Calculated properties

[HSE06-D3(BJ)//r²SCAN+rVV10 with a ωB97M-V cluster correction] Si(100)(2×1) with two H atoms per dimer (one on each Si), etch step (*Si)2(*SiH)Si• + BCl3(g) → (*Si)2(*SiH)SiCl + BCl2(g) (the dangling bond taking Cl from BCl3), lateral cell size: 1.18 nm² (remark: not checked against measurements): adsorption energy before reaction (negative if bound) = -0.45 eV, reaction energy (from the separated reactants to the separated products) = 0.87 eV, reaction energy (from the separated reactants to the adsorbed products, before desorption) = 0.63 eV, desorption energy of the gaseous product = 0.24 eV
[rev-vdW-DF2] COOH/Mo(110) with 2.3 EtCp nm⁻² preadsorbed, periodic surface cell of 1.75 square nanometres (remark: this method missed its lab check on clean surfaces): formation energy (against H2O(g), CH4(g) and H2(g)) = 0.85 eV
[ωB97M-V//ωB97X-D3(BJ)] gas-phase dissociation Cu(dmae)2⁺ → Cu(dmae)⁺ + dmae, dmae: 2-dimethylaminoethoxo (remark: not checked against measurements): dissociation energy at 0 K = 3.97 eV
[r²SCAN+rVV10] tetragonal KNbO₃(001) thin film (space group P4mm) with platinum (001) top and bottom electrodes shorted together, abrupt interfaces, fcc Pt strained to match a single-domain film of 16 cation planes, NbO₂-terminated below and KO-terminated above, Pup state formed spontaneously from P_down (remark: the same calculation in HSE06 missed its lab check; a band edge is near the Fermi level in r2SCAN+rVV10, so carriers may spill into the film): electron barrier (interface that the polarization points away from) = 0.04 eV, electron barrier (interface that the polarization points toward) = 0.11 eV, hole barrier (interface that the polarization points away from) = 1.94 eV, hole barrier (interface that the polarization points toward) = 1.87 eV
[transition-state theory with Eckart tunneling on PW6B95-D3(BJ)//ωB97X-D3(BJ)] gas-phase ligand exchange Nb(N(CH₃)₂)5 + Al(CH₃)₃ → Nb(N(CH₃)₂)4(CH₃) + Al(N(CH₃)₂)(CH₃)₂ (remark: not checked against measurements; overstated, as the saddle lies below the reactants): log10 of the rate constant in cm³ molecule⁻¹ s⁻¹ (100 °C, high-pressure limit) = -14.0, log10 of the rate constant in cm³ molecule⁻¹ s⁻¹ (200 °C, high-pressure limit) = -14.8, log10 of the rate constant in cm³ molecule⁻¹ s⁻¹ (300 °C, high-pressure limit) = -15.2, log10 of the rate constant in cm³ molecule⁻¹ s⁻¹ (400 °C, high-pressure limit) = -15.5
[HSE06 hybrid DFT] zincblende CdTe, Hf_Cd: emission width at 300 K (hole capture at charge +1) = 0.29 eV
[PBEsol on r²SCAN geometries] Mo₃Si (Pm3̄n, no. 223), germanium diffusion by exchange with a vacancy, substitutional on the Mo site, paired with V_Mo (remark: not checked against measurements; an upper bound; activation energies built on it missed their lab check): migration barrier (in all three dimensions) = 2.24 eV, top of the highest hop in which the guest moves (above the lowest guest-vacancy pair) = 0.80 eV
[r²SCAN+rVV10] a free-standing (001) film of 6 cation layers cut from antipolar orthorhombic (Pbca) Hf0.5Zr0.5O2, indexed on a 10.0 × 5.2 × 5.1 Å cell, Hf and Zr in alternate planes, with 2 HF taken up on each face per 53 Å² cell (remark: not checked against measurements): spacing between cation layers 1 and 2 (counted from the surface, mean of both faces) = 2.466 Å, spacing between cation layers 2 and 3 (counted from the surface, mean of both faces) = 2.528 Å, spacing between cation layers 3 and 4 (counted from the surface, mean of both faces) = 2.522 Å
[r²SCAN-D4/SMD//B3LYP-D4] silicon nitride wet-etch step in which water, aided by H₃PO₄, cleaves the Si-N bond of the model cluster Si(OH)₃-NH₂ in aqueous solution, associative attack at 1 molar etchant, with 3 more water molecules included explicitly (remark: this method missed its lab check; another of the molecules may react from a side branch more easily; ωB97M-V's Si-N barriers are far below those from measured etch rates): Gibbs energy barrier at 25 °C (largest rise from the reactants or any minimum reached first) = 35.4 kJ/mol, log10 of the Eyring rate per bond in s⁻¹ (25 °C, 1 mol/L of etchant) = 6.6
[HSE06 hybrid DFT] HfO₂ (Pca2₁, no. 29), F_O-Ti_Hf, charge 0, spin 1/2, on the O site with 3 Hf at a mean 2.10 Å, about C1 symmetry, nucleus: O with 2 Hf at 2.01 to 2.09 Å and 1 Ti at 2.12 Å, 2.12 Å from the atom with the most spin (remark: the electron may be partly the host's own): isotropic ¹⁷O hyperfine coupling a = 2.46 MHz, axial ¹⁷O hyperfine coupling b (A∥ = a + 2b) = -2.04 MHz, quadrupole coupling eQVzz/h of ¹⁷O = 1.83 MHz, field-gradient asymmetry η = 0.48, net spin on the atom (in its Voronoi cell) = 0.015 electrons, net p spin on the atom (in its PAW sphere) = 0.002 electrons
[r²SCAN+rVV10] bare β-Si3N4(0001), band of the torsion of CH3 bonded to N (mixed with the skeletal bend at Si bonded to three C and N; one mode per cell) at the reacting site after the step SiMe3(NMe2) → SiMe3* + NMe2*, 1.5 nm² cell (remark: such values missed their lab check in r2SCAN+rVV10; the product may have lower forms; less sure, as it couples to atoms that were held): harmonic wavenumber = 363 cm-1
[r2SCAN meta-GGA] zincblende InP, O_P-Si_In, charge 0, Cs symmetry, local vibrational mode: the 8th highest of 8, in a phonon gap (remark: its lab check passed, but had no case like this): isotope shift of the harmonic wavenumber (¹⁸O in place of ¹⁶O at the defect's O) = -2.1 cm-1, isotope shift of the harmonic wavenumber (³⁰Si in place of ²⁸Si at the defect's Si) = -2.0 cm-1
[ωB97M-V/SMD//B3LYP-D4] aqueous cleavage of the Sn-O bond of Sn(CH3)2(OH)-OSn(OH)2CH3 (a cluster model of a tin-oxo resist) by water, hydrolyzed in pure water, 3 more waters included explicitly (remark: this method missed its lab check; the change with temperature is unreliable; rough, as its top isn't a saddle; the metal has fewer neighbors than in many solids, so may react far more easily than its film; the metal may hold too few waters; ωB97M-V's barriers on metals are below measured ones; forms with a further bridge, which can be much lower, were left out): Gibbs energy barrier at 80 °C (largest rise from the reactants or any minimum reached first) = 31.7 kJ/mol, log10 of the Eyring rate per bond in s⁻¹ (80 °C, in pure water) = 8.2, Gibbs energy barrier at 160 °C (largest rise from the reactants or any minimum reached first) = 46.2 kJ/mol, log10 of the Eyring rate per bond in s⁻¹ (160 °C, in pure water) = 7.4
[harmonic transition-state theory on RPBE//rev-vdW-DF2] reaction Ti(CH3)Cl3* + Si* → Ti(CH3)Cl2* + SiCl* on Si-terminated C54-TiSi2(111) precovered with 8.8 Si per nm², periodic surface cell of 1.36 square nanometres (remark: the barrier may be too low, as DFT didn't follow the whole path; DFT didn't follow the whole path; may be too fast, as any rise to the separated fragments isn't counted): log10 of the forward rate constant in s⁻¹ (200 °C, per site at unit coverages) = 9.8, log10 of the forward rate constant in s⁻¹ (300 °C, per site at unit coverages) = 10.3, log10 of the forward rate constant in s⁻¹ (400 °C, per site at unit coverages) = 10.6
[r²SCAN+rVV10] hydroxylated hexagonal La₂O₃(0001) at a coverage of 10.0 OH per nm², band of the O-H stretch of weakly hydrogen-bonded OH bonded to three La (one mode per cell) at the reacting site after the step O-H* + O-HfCl3* → (O)2HfCl2* + HCl (earlier: HfCl4 binds at O-H and loses Cl as HCl), slab model with a cell area of 1.2 nm² (remark: one of several forms of this termination; the product may have lower forms): mean length of the stretching bonds = 0.963 Å, Cartesian force constant between the bond's two atoms (along the bond) = 48.9 eV/Å², hydrogen-bond length from H to O = 2.28 Å
[HSE06 ΔSCF on r²SCAN+rVV10 geometries] α-cristobalite SiO₂(101) slab with single (Q3) silanols at a coverage of 4.9 nm⁻², surface O atom (bonded to Si, and to Al of the adsorbate; 0.3 Å below the adsorbate-free surface's top heavy atom) beside the adsorbed product of the step O-AlEt2* → O-Al(CH2CH2)* + C2H6 (earlier: AlEt3 monomer binds at O-H and loses Et as C2H6), areal coverage of 0.61 per square nanometer (remark: its lab check passed, but had no case like this; the product may have lower forms): core-level O 1s binding energy (from the vacuum level of the adsorbate-free surface, calibrated to one measured line) = 536.90 eV, core-level O 1s binding-energy shift (relative to the substrate's own line) = -1.05 eV
[r2SCAN meta-GGA] a-InGaZnO (In:Ga:Zn = 5:1:3), O atom (neighbours Zn at 1.92 Å (which has 4 O), Zn at 2.06 Å (4 O), In at 2.13 Å (5 O), In at 2.37 Å (6 O); 2.03 Å from the defect) at an O vacancy (charge +2; the missing O was bonded to 1 In and 3 Zn; nearest metals Zn at 2.2 Å, In at 2.2 Å, Zn at 2.3 Å, Zn at 2.3 Å and In at 2.8 Å) (remark: not checked against measurements; a learned potential made the glass; without the cell's charged background, about 0.2 eV higher per unit of positive charge; with the core hole its sign may differ): initial-state O 1s binding-energy shift (relative to its element's mean in the defect-free film) = 0.88 eV, initial-state O 1s binding-energy shift (relative to the same atom without the defect) = 0.97 eV
[DFT (PBEsol)] NiFe(001) surface (P4/mmm, no. 123), L1₀, relaxed 1×1 slab of 17.7 Å, cleavage across a 1.77 Å interlayer gap, Ni and Fe surfaces, Ni-terminated surface: top-layer Ni site: outward displacement from the bulk site = -0.08 Å, lateral displacement from the bulk site = 0.00 Å, Bader charge = -0.15 e, shortest Ni-Fe distance = 2.426 Å, atomic magnetic moment = 0.72 μB
[r²SCAN+rVV10 on r²SCAN geometries] amorphous Y₂Si₂O₇ with one added Mo atom, defect charge +5, EF at mid-gap, mean over cells (lowest-energy site in each) (remark: not checked against measurements; a learned potential made the glass): solution energy (against bulk Mo) = 4.81 eV, solution energy (against a free Mo atom) = -1.17 eV
[HSE06 hybrid DFT] wurtzite ZnO (P6₃mc, no. 186), P_O (remark: the host's gap may be too narrow; not checked against measurements): transition level above valence band (+3/0) = 1.63 eV, transition level below conduction band (+3/0) = 0.91 eV
[HSE06 on r²SCAN geometries] amorphous In-Ga oxide (In:Ga = 1:2), H atom (of a hydroxyl; nearest O at 0.973 and 1.99 Å; its O has Ga at 1.85 Å (which has 4 O), In at 2.25 Å (4 O)) at interstitial H (charge -1; as a hydroxyl; nearest metals Ga at 2.5 Å, Ga at 2.6 Å, In at 2.7 Å, In at 3.2 Å and Ga at 3.2 Å) (remark: such values missed their lab check, which had only other elements; a learned potential made the glass; metals trap two of the electrons, and in HSE06 such forms are almost never as stable as charge +1): quadrupole coupling C_Q of ²H = 0.274 MHz, field-gradient asymmetry η = 0.05
[r2SCAN meta-GGA] GaAlAs2 (P-4m2) with S on 1.56% of the As sites (3.4×10²⁰ cm⁻³), ordered alloy, periodic array of neutral dopants, at the undoped r2SCAN lattice, no spin-orbit coupling (remark: the same calculation in HSE06 missed its lab check): calculated change in the band gap on doping (between the host-like band edges) = -0.021 eV
[r²SCAN+rVV10] Mo/o-HfO₂/Mo stack in short circuit ((001)-oriented Pca2_1 film, (110)-oriented metal), 8 cation planes thick, bcc Mo strained to fit the film, abrupt single-domain model, polarization counted from cubic fluorite, with 1/2 O removed for each outermost cation at its top interface, polarized away from the top interface, at the interface that the polarization points away from (remark: not checked against measurements): distance from the film's outermost cations to the electrode's first plane = 2.69 Å, buckling of the electrode's first plane = 0.19 Å, Bader charge of the nearer half of the electrode = -0.09 e/nm², mean Bader charge of the film's outermost O = -1.26 e, greatest height of the film's O beyond its outermost cations = 1.32 Å
[r2SCAN meta-GGA] amorphous In-Ga oxide (In:Ga = 1:1), Ga atom (bonded to 5 O; 3.53 Å from the defect) at an O vacancy holding one H (charge -1; as H on metal; the missing O was bonded to 3 In and 1 Ga; nearest metals Ga at 1.7 Å, In at 2.0 Å, In at 2.4 Å, In at 2.7 Å and In at 2.9 Å) (remark: such values missed their lab check; a learned potential made the glass; the structure isn't a minimum in HSE06; it may ionize in a larger cell; metals trap two of the electrons, and in HSE06 such forms are almost never as stable as charge +1): quadrupole coupling C_Q of ⁷¹Ga = -20.3 MHz, field-gradient asymmetry η = 0.84
[ωB97M-V/SMD//B3LYP-D4] wet-etch step in which aqueous HF₂⁻ and NH₄⁺ together break the Ta-O bond of the Ta₂O₅ model TaO(OH)₂-OTaO(OH)₂, 3 extra explicit H2O, [preassociated etchant] = 1 M, via initial coordination of the entering group to the metal (remark: this method missed its lab check; includes the metal's uptake of water; the metal may hold too few waters; forms with a further bridge, which can be much lower, were left out): electronic energy of the product complex relative to the separated reactants = -206.7 kJ/mol
[LAK on r²SCAN geometries] a-InGaZnO (In:Ga:Zn = 1:4:1), In atom (bonded to 6 O; 3.57 Å from the defect) at an O vacancy holding one H (charge +1; as H on metal; the missing O was bonded to 1 In and 2 Ga; nearest metals Ga at 2.0 Å, In at 2.1 Å, Ga at 2.2 Å, Ga at 3.1 Å and In at 3.6 Å) (remark: such values missed their lab check, which had only other elements; a learned potential made the glass): quadrupole coupling C_Q of ¹¹⁵In = 133 MHz
[r2SCAN meta-GGA] HfSiO₄ (I4₁/amd, no. 141), Pb_Si (remark: this charge state isn't settled): distance from the Pb atom to its nearest neighbour, O (charge +3) = 1.93 Å, displacement of the Pb atom from the lattice site (charge +3) = 1.32 Å, distance from the Pb atom to its nearest neighbour, O (charge +1) = 1.91 Å, displacement of the Pb atom from the lattice site (charge +1) = 0.69 Å, distance from the Pb atom to its nearest neighbour, O (charge 0) = 1.93 Å, displacement of the Pb atom from the lattice site (charge 0) = 0.18 Å
[r2SCAN meta-GGA] transport of a substitutional Cu atom with an accompanying vacancy on the Rh sublattice along the Σ3 (112)[11̄0] symmetric tilt grain boundary of CsCl-prototype RhAl (remark: not checked against measurements): segregation energy from the same defect in bulk RhAl (negative if bound) = -0.92 eV
[RPBE on r²SCAN geometries] K-for-Ta substitution in amorphous Ta₃₉Al₁₄N₄₇, arithmetic mean over sites (remark: not checked against measurements; a learned potential made the glass; some hops don't start from their lowest state; some hops differ from the host atom's; only 2 sites gave a value; sites were chosen for an easy hop of the host's atom): binding energy to a neighbouring Ta vacancy (positive if they attract) = -0.08 eV
[TASK on r²SCAN geometries] P-4m2 phase of Si₃Ge with zinc substituted for 2.08% of its silicon atoms (7.5×10²⁰ dopants per cm³), long-range-ordered alloy, q = 0 dopant with periodic images, nearest neighbors 2 Si and 2 Ge, r2SCAN lattice of the undoped host, site point group mm2, no SOC (remark: the same calculation in HSE06 missed its lab check; another form is close in energy, and other methods may prefer it; the mass is rough, as the band is strongly mixed): optical effective mass of the holes = 0.392 m_e, unscreened plasma energy = 2.30 eV
[binary-encounter-Bethe (BEB) theory on G0W0 levels//ωB97X-D3(BJ)] gaseous BH3(PMe3), name: trihydrido(trimethylphosphine)boron (remark: this method missed its lab check): peak total electron-impact ionization cross section = 16.6 Å²
[r2SCAN meta-GGA] non-crystalline Ga-Zn oxide of metal composition Ga:Zn = 5:1, Ga atom (bonded to 4 O; 2.63 Å from the defect) at an O vacancy (charge +2; the missing O was bonded to 3 Ga; nearest metals Ga at 1.9 Å, Ga at 2.6 Å, Ga at 2.8 Å, Ga at 3.0 Å and Ga at 3.0 Å) (remark: not checked against measurements; a learned potential made the glass; includes a lasting rearrangement of the glass; without the cell's charged background, about 0.2 eV higher per unit of positive charge; with the core hole its sign may differ): initial-state Ga 1s binding-energy shift (relative to its element's mean in the defect-free film) = 0.22 eV, initial-state Ga 1s binding-energy shift (relative to the same atom without the defect) = 0.18 eV